DFT results

W adatom (single) on W(110), top layer W_3Si in composition / GGA-PBEsol (remark: the same calculation in r2SCAN+rVV10 missed its lab check on metal adatoms; the added element's arrangement is assumed) / atomic adsorption energy with respect to the isolated atom (negative means binding) -7.311 eV
single adatom of Cu on Mo(110) with one quarter of its top-layer sites taken by Sn / RPBE (remark: the same calculation in r2SCAN+rVV10 missed its lab check on metal adatoms; the added element's arrangement is assumed) / atomic adsorption energy with respect to the isolated atom (negative means binding) -2.654 eV
a single Ta adatom on Cu(111) / GGA-PBEsol (remark: the same calculation in r2SCAN+rVV10 missed its lab check on metal adatoms) / atomic adsorption energy with respect to the isolated atom (negative means binding) -4.580 eV
single adatom of Co on Ru(0001) with one quarter of its top-layer sites taken by Ni / r²SCAN+rVV10 (remark: this method missed its lab check on metal adatoms; the added element's arrangement is assumed) / atomic adsorption energy with respect to the isolated atom (negative means binding) -3.966 eV